Formula  Symmetry  Functional  Computed energy band gap [eV]
tetragonal KTl(HF₂)₂  #97  HSE06  5.76
orthorhombic La₃Rh₆Bi₅  #59  r2SCAN  0.00